DFT results

Q: What does r2SCAN+rVV10 give for Sc4Bi2AsTe in P2/m, monoclinic?
A: The reflectance (450 nm) is 45 %, the reflectance (550 nm) is 41 %, the reflectance (633 nm) is 38 % and the reflectance (650 nm) is 38 %.

Task: estimate the DFT (r2SCAN) result for Mg4Pd2Ag in R-3m, rhombohedral.
Answer: reflectance (450 nm) 56 %, reflectance (550 nm) 80 %, reflectance (633 nm) 83 % and reflectance (650 nm) 83 %

Q: What does DFT (r2SCAN) give for BaAg5 in P6/mmm?
A: The reflectance (450 nm) is 62 %, the reflectance (550 nm) is 72 %, the reflectance (633 nm) is 74 % and the reflectance (650 nm) is 74 %.

Task: estimate the DFT (r2SCAN) result for Au3InAl in P2_1/m, monoclinic.
Answer: reflectance (450 nm) 75 %, reflectance (550 nm) 76 %, reflectance (633 nm) 77 % and reflectance (650 nm) 78 %

Q: What does r2SCAN+rVV10 give for CaLaRh in R-3m, rhombohedral?
A: The reflectance (450 nm) is 47 %, the reflectance (550 nm) is 47 %, the reflectance (633 nm) is 50 % and the reflectance (650 nm) is 51 %.

Task: estimate the DFT (r2SCAN) result for PdHg4 in Im-3m, cubic.
Answer: reflectance (450 nm) 50 %, reflectance (550 nm) 62 %, reflectance (633 nm) 72 % and reflectance (650 nm) 73 %

Task: estimate the DFT (r2SCAN) result for Hf2Pt9Bi in P4/mmm, tetragonal.
Answer: reflectance (450 nm) 58 %, reflectance (550 nm) 57 %, reflectance (633 nm) 58 % and reflectance (650 nm) 57 %

Q: What does DFT (r2SCAN) give for Mg2WRh3 in P4/mmm?
A: The reflectance (450 nm) is 53 %, the reflectance (550 nm) is 58 %, the reflectance (633 nm) is 64 % and the reflectance (650 nm) is 64 %.

Task: estimate the DFT (r2SCAN) result for YNi5B2 in Immm, orthorhombic.
Answer: reflectance (450 nm) 58 %, reflectance (550 nm) 60 %, reflectance (633 nm) 64 % and reflectance (650 nm) 65 %

Task: estimate the DFT (r2SCAN) result for Mn2AlC in P6_3/mmc, hexagonal.
Answer: reflectance (450 nm) 45 %, reflectance (550 nm) 54 %, reflectance (633 nm) 52 % and reflectance (650 nm) 50 %

Task: estimate the DFT (r2SCAN) result for MAX-phase Ti2GeC.
Answer: reflectance (450 nm) 47 %, reflectance (550 nm) 49 %, reflectance (633 nm) 48 % and reflectance (650 nm) 49 %

Q: What does DFT (r2SCAN) give for La3CoC4 in C2/m, monoclinic?
A: The reflectance (450 nm) is 38 %, the reflectance (550 nm) is 45 %, the reflectance (633 nm) is 49 % and the reflectance (650 nm) is 50 %.

Q: What does r2SCAN+rVV10 give for AgMgSnSe4 in Imma?
A: The reflectance (450 nm) is 23 %, the reflectance (550 nm) is 18 %, the reflectance (633 nm) is 19 % and the reflectance (650 nm) is 20 %.

Q: What does DFT (r2SCAN) give for ZrTi2 in Cmcm, orthorhombic?
A: The reflectance (450 nm) is 59 %, the reflectance (550 nm) is 60 %, the reflectance (633 nm) is 62 % and the reflectance (650 nm) is 62 %.

Task: estimate the DFT (r2SCAN) result for Zr3Ni2PdAl3 in P-62m.
Answer: reflectance (450 nm) 58 %, reflectance (550 nm) 59 %, reflectance (633 nm) 59 % and reflectance (650 nm) 59 %

Task: estimate the DFT (r2SCAN) result for La2CoPtN in P4/mmm, tetragonal.
Answer: reflectance (450 nm) 41 %, reflectance (550 nm) 49 %, reflectance (633 nm) 51 % and reflectance (650 nm) 50 %